Simulation summary

compound	symmetry	case	theory	remark	result	experimental value
ScNi2Ag	P4/mmm	Lu substituting for Sc, 25% Lu	DFT-LDA	doubtful: differences from other cells or methods may come from unequal k-meshes, smearings or other settings	density of states N(E) averaged over approximately E$_{F}$ ± 0.4 eV 0.398 states/eV per atom	-
InB$_{2}$As$_{3}$	Imm2, #44	-	PET-OMat-S (machine-learned potential)	-	Hill-averaged shear modulus G$_{H}$ 55.45 GPa; VRH-averaged elastic modulus E 137.6 GPa; Poisson's ratio (Voigt–Reuss–Hill average) 0.240; polycrystalline longitudinal elastic wave velocity v$_{l}$ 5.413 km/s; isotropic aggregate V$_{S}$ 3.164 km/s; elastic Debye temperature θ$_{D}$ 398.3 K	-
Ba$_{3}$Hf$_{2}$MnO$_{9}$	P$\bar{3}$m1, #164	Li$_{i}^{0}$ defect, 30-atom cell	DFT (PBEsol)	-	computed electronic gap between occupied and empty levels 0.000 eV	-
Ca$_{8}$PdAu$_{5}$	I$\bar{4}$, #82	-	TM	-	density of states N(E) averaged over approximately E$_{F}$ ± 0.4 eV 0.530 states/eV per atom	-
SrRuSi$_{2}$	-	(010) slab, about 8 Å thick (on the ordered crystal's own axes), with Co for the outermost Ru	DFT (r2SCAN)	-	density of states N(E) averaged over approximately E$_{F}$ ± 0.2 eV 0.514 states/eV per atom	-
ScIrGa$_{2}$	P2$_{1}$/m, #11	-	hybrid DFT (HSE06)	-	density of states N(E) averaged over approximately E$_{F}$ ± 0.4 eV 0.441 states/eV per atom	-
SrGaSiH	P3m1, #156	Ge$_{Ga}$ defect, 1 in 9	SevenNet-0 (machine-learned potential)	-	energy of substitution 0.32 eV	-
LaScGa$_{6}$	P4/mmm, #123	-	DFT (PBEsol)	-	density of states N(E) averaged over approximately E$_{F}$ ± 0.4 eV 0.442 states/eV per atom	-
Cd3Zn4O7	R3m	neutral Cd vacancy (site 2 of 3), 42-atom cell	AM05	doubtful: the moment doesn't fit the electron count, so bands are partly filled on this k-mesh	computed electronic gap between occupied and empty levels 0.000 eV	-
ZnGaAsS	R3m, #160	Ge$_{Ga}$ defect, 1 in 13	hybrid DFT (HSE06)	-	computed widest band gap in the vicinity of the Fermi level 1.705 eV; computed electronic gap between occupied and empty levels 0.000 eV	-
Ca$_{2}$Zn$_{3}$Ga$_{4}$Al	P$\bar{4}$m2, #115	V$_{Zn}^{0}$ defect (8-fold site), 30-atom cell, from the pure elements	hybrid DFT (HSE06)	doubtful: it includes the strain energy of another functional's geometry	formation enthalpy 1.36 eV	-
RuIn3	-	(100) film, about 10 Å thick	vdW-DF	-	computed VBM–CBM gap 0.00 eV	-
MnSnSe4	P2/m	sheet, 3 layers	rVV10	-	density of states N(E) averaged over approximately E$_{F}$ ± 0.2 eV 0.313 states/eV per atom; spin polarization near E$_{F}$ 6.07 %; highest spin moment of any atom 2.944 Bohr magnetons	-
Ta$_{4}$W$_{2}$Mo$_{3}$(10$\bar{1}$0)	P$\bar{3}$m1, #164	11.7 Å film	DFT (PBEsol)	-	electron work function 4.14 eV	-
In$_{3}$Se$_{4}$	R$\bar{3}$m, #166	Sr$_{In}$ defect (3-fold site), 1 in 12	HSE06+D3(BJ)	doubtful	energy of substitution -2.48 eV	-
HfTiNbSn	-	(110) slab, about 12 Å thick, with Pb for the outermost Sn	HSE12+SOC	-	density of states N(E) averaged over approximately E$_{F}$ ± 0.2 eV 0.555 states/eV per atom	-
ScZrBi	-	(001) slab, about 8 Å thick (on the ordered crystal's own axes)	optB88-vdW	-	electron work function 3.26 eV	-
C40 CrSi2	P6222	(0001) surface, 6.3 Å film	rSCAN	doubtful: it includes the strain energy of another functional's geometry	surface energy σ 1.98 J/m2	-
fluorite-type NiSi$_{2}$	-	Mo$_{Ni}$ defect, 1 in 16	rVV10	doubtful	density of states N(E) averaged over approximately E$_{F}$ ± 0.4 eV 0.336 states/eV per atom	-
α-GeSe	Pnma, #62	Te$_{Ge}$ defect, 1 in 16	DD-RSH-CAM	-	computed widest band gap in the vicinity of the Fermi level 1.019 eV; computed electronic gap between occupied and empty levels 1.019 eV	undoped GeSe (orthorhombic, Pnma): band gap 1.16 eV
Ba$_{3}$AgAu$_{3}$In$_{2}$	Cm, #8	-	DFT (PBEsol)	-	density of states N(E) averaged over approximately E$_{F}$ ± 0.4 eV 0.643 states/eV per atom; energy relative to the composition-weighted average of Ba$_{3}$Au$_{4}$In$_{2}$ and Ba$_{3}$Ag$_{4}$In$_{2}$ in their C2/m forms -3.565 meV atom⁻¹	-
Zr$_{3}$CuN	Cmcm, #63	-	TM	-	density of states N(E) averaged over approximately E$_{F}$ ± 0.4 eV 0.669 states/eV per atom	-
T2-phase Ta$_{5}$B$_{2}$Ge	-	Al$_{B}$ defect, 25% Al	optB88-vdW	-	density of states N(E) averaged over approximately E$_{F}$ ± 0.4 eV 0.408 states/eV per atom	-
SrAu$_{4}$ZnIn(100)	I$\bar{4}$m2, #119	10.6 Å film	DFT (r2SCAN)	doubtful	density of states N(E) averaged over approximately E$_{F}$ ± 0.2 eV 0.270 states/eV per atom	-